According to r2SCAN+rVV10, a vacuum-separated Hf₀.₅Zr₀.₅O₂ (100) slab containing 6 cation layers and constructed from the monoclinic structure (space group P21/c) (Hf and Zr in alternate planes, at +3% biaxial strain, bare) (remark: not checked against measurements) has an effective coordination number (ECoN) of cation layer 1, counted from the surface (average of the two surfaces) of 4.9, an effective coordination number (ECoN) of cation layer 2, counted from the surface (average of the two surfaces) of 6.5 and an effective coordination number (ECoN) of cation layer 3, counted from the surface (average of the two surfaces) of 6.6.